First-principles data

We ran r2SCAN+rVV10 on P21/m Nb2Se3(10-1) on Pnma Bi2S3(100) (remark: this method failed a lab check: work of separation) and found that its ideal work of separation is 0.35 J/m^2.

When K$_{0.5}$Ag$_{0.5}$Ta$_{0.5}$Sb$_{0.5}$O$_3$/YInO$_3$, strained to YInO$_3$ (001) is calculated with a dielectric-dependent hybrid + SOC, the valence band discontinuity ΔE$_v$ (positive if higher in K$_{0.5}$Ag$_{0.5}$Ta$_{0.5}$Sb$_{0.5}$O$_3$) is -0.152 eV, the calculated E$_g$(K$_{0.5}$Ag$_{0.5}$Ta$_{0.5}$Sb$_{0.5}$O$_3$) is 4.516 eV and the calculated E$_g$(YInO$_3$) is 4.797 eV.

When MgSiAs$_2$(110) (I$\bar{4}$2d) on a MgGeAs$_2$(110) (I$\bar{4}$2d) substrate is calculated with r2SCAN+rVV10, the work of separation W$_{sep}$ is 1.64 J/m^2, the closest approach of atoms across the junction is 2.36 Å and the interface dipole barrier is -0.01 eV.

When MgS$_{0.9375}$Se$_{0.0625}$/Si$_{0.09375}$Ge$_{0.90625}$, strained to GaAs (110) is calculated with HSE06 + SOC, the valence band discontinuity ΔE$_v$ (positive if higher in MgS$_{0.9375}$Se$_{0.0625}$) is -3.155 eV, the calculated E$_g$(MgS$_{0.9375}$Se$_{0.0625}$) is 4.340 eV and the calculated E$_g$(Si$_{0.09375}$Ge$_{0.90625}$) is 0.745 eV.

We ran r2SCAN+rVV10 on Fe(110) on O-ended PtCoO2(0001) (delafossite structure) and found that its ideal work of separation is 4.13 J/m^2, its work of adhesion (capped at twice the metal surface energy) is 4.13 J/m^2, its wetting angle is 63 deg and its interface distance d$_{int}$ is 1.76 Å.

When the Ru-ended caesium chloride-structured RuSi(111)–Ag(111) interface is calculated with r2SCAN+rVV10, the ideal work of separation is 2.50 J/m^2, the work of adhesion (capped at twice the metal surface energy) is 2.48 J/m^2, the wetting angle is 0 deg and the interface distance d$_{int}$ is 2.19 Å.

When the C(110) (diamond type)–Tl(0001) interface is calculated with r2SCAN+rVV10 (remark: this method failed its lab check), the ideal work of separation is 1.67 J/m^2, the work of adhesion (capped at twice the metal surface energy) is 0.94 J/m^2 and the wetting angle is 0 deg.

When YbIn(110) (Pm$\bar{3}$m) on a ZrSe$_3$(001) (P2$_1$/m) substrate is calculated with r2SCAN+rVV10 (remark: this method failed a lab check: work of separation), the ideal work of separation is 1.68 J/m^2.